Computed values

Crystal  Symmetry  Functional  Remark  Formation energy [eV per atom]  observed
tetragonal Li2TlSbO4  I-42m  r2SCAN+D4  -  -1.6  -
cubic CsKRbIrH6  F-43m  PET-OMat-S+D3(BJ) (machine-learned potential)  -  -0.4  -
tetragonal GaAlNSb  P-4m2  DFT-PBEsol  -  -0.1  -
AgIn2  Fm-3m  DFT-HSE06  -  0.0  -
trigonal Ag3CuAl2  P3m1  PET-OMat-S (machine-learned potential)  -  0.0  -
Mg2Cd2HgTe5  R3m  DFT-PBEsol  -  -0.5  -
monoclinic Zr2RuGe  P2_1/m  r2SCAN+rVV10  -  -0.7  -
tetragonal NaCd2GaS4  I-42m  DFT-PBEsol  -  -0.8  -
LiZrSe2  P-3m1  DFT-PBEsol  -  -1.4  -
rhombohedral Li3MoO3F3  R3  optB88-vdW  -  -2.8  -
ZnInAlSe2S2  C2  DFT (LDA)  doubtful: it includes the strain energy of another functional's geometry  -0.8  -
tetragonal PdNiGa  P4/nmm  DFT-r2SCAN  -  -0.4  -
tetragonal VZrCN  P4/nmm  BEEF-vdW  -  -1.0  -
Mg3HgSe2Te2  R3m  DFT-PBEsol  -  -0.8  -
tetragonal NaK2Br3  I4/mmm  DFT-r2SCAN  -  -2.0  -
monoclinic ScPt2Si2  C2/m  MACE-MPA-0 (machine-learned potential)  -  -0.9  -
monoclinic Sc2GeTe4  C2/m  DFT-PBEsol  -  -0.9  -
hexagonal PdCu3  P6_3/mmc  DFT-HSE06  doubtful: it includes the strain energy of another functional's geometry  -0.1  -
trigonal Na2SnSTe2  P3m1  DFT-r2SCAN  -  -0.6  -
orthorhombic SrSc2S2Se2  Cccm  DFT-PBEsol  -  -1.7  -
orthorhombic La2AlSi2  Immm  DFT-PBEsol  -  -0.7  -
tetragonal Rb3K2AgO2Te  P-4m2  DFT-HSE06  -  -1.0  -
beta1-Cu3Al  Fm-3m  DFT (LDA)  -  -0.2  Cu3Al (phase not stated): formation enthalpy -16.8 kcal/mol (298 K)
YZn3Al4  P4/mmm  DFT-HSE06  -  -0.2  -
tetragonal YTi2Fe3  P4/mmm  DFT-PBEsol  -  -0.2  -
rhombohedral Sn4Se7S  R3m  mBEEF  -  -0.3  -
monoclinic BaCa2Sr3F6  C2/m  DFT-HSE06  -  -2.9  -
tetragonal Ag2ZnSnS4  I-4  DFT-r2SCAN  -  -0.5  -
Ga3AlSbAs3  P3m1  SevenNet-l3i5 (machine-learned potential)  -  -0.3  -
trigonal Ga8TeSe7  P3m1  rVV10  -  -0.5  -
orthorhombic BaSrMgSb2  Cmc2_1  DFT-r2SCAN  -  -1.2  -
orthorhombic ScNbO4  Cmc2_1  r2SCAN+rVV10  -  -3.3  -